| Crystal | Symmetry | System | Functional | Result |
|---|---|---|---|---|
| GaRhCo₂Sc₄ | R3̄m | - | r2SCAN | average QTAIM atomic volume of Sc 10.9 Å3; average QTAIM atomic volume of Co 20.5 Å3; average QTAIM atomic volume of Rh 26.0 Å3; average QTAIM atomic volume of Ga 24.0 Å3 |
| Fe₄WMg | F4̄3m | - | r2SCAN | plasma frequency 3.19 eV; √⟨v_F²⟩ 3.18 ×10⁵ m/s; figure of merit ρ_0λ 16.3 ×10⁻¹⁶ Ω m²; current spin polarisation P 16 % |
| C₁₃H₁₂O₂S₂ | P2₁ | - | r²SCAN+rVV10 | average QTAIM atomic volume of C 9.8 Å3; average QTAIM atomic volume of H 6.1 Å3; average QTAIM atomic volume of O 16.5 Å3; average QTAIM atomic volume of S 24.4 Å3 |
| RhNb₂Te₆ | C2/m | - | r²SCAN+rVV10 | mean ε2 over 800–2500 nm (interband only, no Drude term) 24 |
| Ir₁₂Fe₃V | P4/mmm | - | r2SCAN | magnitude of the Fe spin magnetic moment with spin-orbit coupling 3.24 μ_B |
| PtTl₃Rb₃O₈ | R3̄m | - | r2SCAN | energy separation ΔE to the next valence band 0.00 eV |
| InNpBr4 | C2/c | 237Np Mössbauer spectrum | r2SCAN | Np isomer shift δ (vs. NpAl₂) 29 mm/s |
| RhCrTa₆ | I4/mmm | - | r2SCAN | spectral reflectance R(λ) at 450 nm 54 %; spectral reflectance R(λ) at 550 nm 58 %; spectral reflectance R(λ) at 633 nm 63 %; spectral reflectance R(λ) at 650 nm 63 % |
| NdOBr | P4/nmm | - | r2SCAN | mean net atomic charge of Nd from Bader analysis 2.15 e; mean net atomic charge of O from Bader analysis -1.38 e; mean net atomic charge of Br from Bader analysis -0.77 e |
| TiPd6In5 | Cmmm | - | r2SCAN | small-sphere absorption in water over the 400–700 nm range 20 μm²/μm³; small-sphere absorption in water over the 700–1350 nm range 4.4 μm²/μm³ |
| VInCuO₅ | P2₁/c | - | r²SCAN+U | mean net atomic charge of Cu from Bader analysis 1.28 e; mean net atomic charge of In from Bader analysis 2.03 e; mean net atomic charge of V from Bader analysis 2.29 e; mean net atomic charge of O from Bader analysis -1.12 e |
| Pt₅Pd₄Co | P4/mmm | - | r²SCAN with spin–orbit coupling | MCA constant 3.76 MJ/m³; MAE 3.5 meV per magnetic atom; magnetocrystalline anisotropy field μ₀H_A 24 T; magnetic hardness parameter 5.51; theoretical (BH)_max 31 kJ/m³; total spin magnetisation (μ₀M_spin) 0.39 T |